monoclinic HfO2 (space group P21/c), hafnium-site gold, charge -3, atom: Hf with 7 O at 1.96 to 2.37 Å and 1 Au at 2.81 Å, 2.8 Å from the defect by r²SCAN ΔSCF (remark: such values missed their lab check, which had only other elements; the frozen core may make Hf's shifts 10 to 20% too large) -> Hf 4f core-electron binding energy shift (ΔCEBE) relative to the pristine lattice -0.75 eV, Hf 4f BE shift due to initial-state effects, relative to the perfect lattice -0.62 eV, final-state contribution to the Hf 4f core-level shift relative to the perfect crystal -0.13 eV
amorphous SiO2 with an amorphous HfO2 overlayer, Hf atom (bonded to 5 O at 1.90 to 2.14 Å; 2.4 Å from the defect's centre; 0.6 Å into the amorphous HfO2 from the interface) at an O vacancy (charge +2; 2.7 Å into the amorphous HfO2 from the interface) in a stack by PBEsol ΔSCF on HSE06 geometries (remark: atoms' shifts narrowly missed their lab check; one small model of the interface; includes a wider rearrangement of the stack; the frozen core made Hf's shifts 21% too large in test molecules) -> ΔEB(Hf 4f) referenced to the average line position inside the a-HfO2 layer without the defect 0.64 eV, initial-state contribution to the Hf 4f core-level shift relative to the mean line position inside defect-free amorphous HfO2 0.38 eV, Hf 4f binding energy shift arising from final-state effects, relative to the average line inside the amorphous HfO2 in the absence of the defect 0.26 eV